Computed values

Task: estimate the SevenNet-l3i5 (machine-learned potential) result for CaZnMnO$_4$ (space group I4mm).
Answer: frequency of the highest optical mode at Γ in the computed cell 764.0 cm-1

Q: What does PET-MAD-S 1.6 (machine-learned potential) give for LaRhSi$_3$ (space group I4mm) (under +3.6% shear between [100] and [001]) (remark: without LO-TO splitting)?
A: The ω$_{max}$(Γ) is 341 cm-1.

Q: What does GFN1-xTB (tight binding) give for Si$_4$Ge$_3$C (space group P$\bar{4}$3m) (uniaxial strain ε = +2% along [111])?
A: The V/N is 20 A^3/atom.

Task: estimate the PET-OMAD-S (machine-learned potential) result for Ga3P2As (space group P3m1).
Answer: enthalpy of formation -0.4 eV per atom